compound	case	method	remark	result
(101)-oriented alpha-cristobalite SiO$_{2}$ with 4.9 Q3 Si-OH surface sites per nm²	band of the O-H stretch of weakly hydrogen-bonded OH bonded to Si (the lower in wavenumber of 2 such; one mode per cell) at the reacting site after the step Hf-O-H* + ZrCl4 → Hf-O-ZrCl3* + HCl (earlier: HfCl4 binds at O-H and loses Cl as HCl, then H2O replaces the grafted group's Cl with OH, releasing HCl (three times)), in-plane cell area of 1.6 nm²	rev-vdW-DF2	such values missed their lab check in r2SCAN+rVV10; the product may have lower forms	vibrational frequency in the harmonic approximation 3479 cm-1
H-covered Si(001)-2×1	band of the Si-H stretch of SiH bonded to three Si (one mode per cell) at the reacting site after the step BH3(g) + H* → BH2* + H2(g) (at a surface Ge atom next to Si), 2.4 nm² cell	r2SCAN+rVV10	the product may have lower forms	vibrational frequency in the harmonic approximation 2187 cm-1; anharmonic frequency (Morse estimate) 2108 cm-1; harmonic vibrational frequency upon H-to-D isotopic substitution 1573 cm-1